* amorphous 3:1:2 indium-gallium-zinc oxide, O atom (bonded to 4 In; 3.14 Å from the defect) at an O vacancy holding two H (charge +2; as one H on metal and a hydroxyl; the missing O was bonded to 2 In, 1 Ga and 1 Zn; nearest metals In at 2.0 Å, In at 2.2 Å, Ga at 2.2 Å, Zn at 2.9 Å and Ga at 3.4 Å): LAK on r2SCAN geometries (remark: such values missed their lab check; a learned potential made the glass) C_Q(¹⁷O) -1.56 MHz
* amorphous 1:4:1 indium-gallium-zinc oxide, O atom (bonded to 4 Ga; 3.12 Å from the defect) at interstitial H (charge +1; as a hydroxyl; nearest metals Ga at 2.4 Å, Ga at 2.5 Å, Ga at 2.6 Å, Ga at 2.6 Å and In at 2.7 Å): DFT (r2SCAN) (remark: such values missed their lab check; a learned potential made the glass) C_Q(¹⁷O) -2.29 MHz, asymmetry ηQ of the quadrupole coupling tensor 0.45
* amorphous In-Zn oxide (In:Zn = 1:2), O atom (bonded to 3 In and 1 Zn; 3.92 Å from the defect) at interstitial H (charge +1; as a hydroxyl; nearest metals Zn at 2.3 Å, In at 2.6 Å, In at 2.8 Å, In at 2.9 Å and Zn at 3.2 Å): HSE06 on r2SCAN geometries (remark: such values missed their lab check; a learned potential made the glass) C_Q(¹⁷O) -3.04 MHz
* amorphous InGaZnO4 (cooled at 3 K/ps), O atom (bonded to 3 In and 1 Ga; 3.23 Å from the defect) at an O vacancy holding two H (charge +2; as one H on metal and a hydroxyl; the missing O was bonded to 2 In and 1 Ga; nearest metals Ga at 1.9 Å, In at 2.0 Å, In at 2.3 Å, Ga at 3.3 Å and Zn at 3.6 Å): LAK on r2SCAN geometries (remark: such values missed their lab check; a learned potential made the glass) C_Q(¹⁷O) 4.52 MHz
* amorphous 1:1:2 indium-gallium-zinc oxide, O atom (bonded to 2 In and 2 Zn at 2.06 to 2.17 Å), undefected host, quenched structure no. 2: DFT (r2SCAN) (remark: such values missed their lab check; a learned potential made the glass; the sign means little, as η is near 1) C_Q(¹⁷O) -2.88 MHz, asymmetry ηQ of the quadrupole coupling tensor 0.98
* amorphous In-Ga mixed oxide with a molar In-to-Ga ratio of 2:1, O atom (bonded to 3 In and 1 Ga at 2.07 to 2.27 Å), undefected host, quenched structure no. 2: DFT (r2SCAN) (remark: such values missed their lab check; a learned potential made the glass) C_Q(¹⁷O) -3.42 MHz, asymmetry ηQ of the quadrupole coupling tensor 0.26
* amorphous In-Zn mixed oxide with a molar In-to-Zn ratio of 1:3, O atom (bonded to 1 In and 3 Zn; to 1 In and 4 Zn without the defect; 2.94 Å from the defect) at interstitial H (charge +1; as a hydroxyl; nearest metals Zn at 2.5 Å, In at 2.6 Å, Zn at 2.6 Å, Zn at 2.6 Å and Zn at 2.6 Å): HSE06 on r2SCAN geometries (remark: such values missed their lab check; a learned potential made the glass) C_Q(¹⁷O) 3.91 MHz
* amorphous 4:1:1 indium-gallium-zinc oxide, O atom (bonded to 3 In and 1 Zn at 1.95 to 2.24 Å), undefected host, quenched structure no. 3: HSE06 on r2SCAN geometries (remark: such values missed their lab check; a learned potential made the glass) C_Q(¹⁷O) 1.72 MHz